Compound	Space group	System	Theory	Volume [Å^3/atom]
Y8C2BiPb3	Amm2, no. 38	-	DFT-PBEsol	26
Ba2CoO2Cl2	I4/mmm	-	rev-vdW-DF2	20
Cd5ZnSSe5	P3m1	-3% biaxial strain in the (0001) plane	DFT-PBEsol	26
CdZrO3 (cadmium zirconium oxide)	Pnma, no. 62	external pressure of 5 GPa	DFT-PBEsol	12
MgNi2Si3 (magnesium nickel silicide)	I4/mmm, no. 139	-	DFT-PBEsol	14
IrTl2PO8	Cmmm, no. 65	-	DFT-PBEsol	12
La4In2O	I4/mmm	-	MACE-MPA-0 (machine-learned potential)	29
Pt5Ag3 intermetallic	Amm2, no. 38	biaxially strained by -1% in the (001) plane	PET-OMat-S (machine-learned potential)	16